Simulation summary

Q: What does DFT-r2SCAN give for V3Ru3Si2 [R3m]?
A: The net spin moment is 0.13 Bohr magnetons per atom.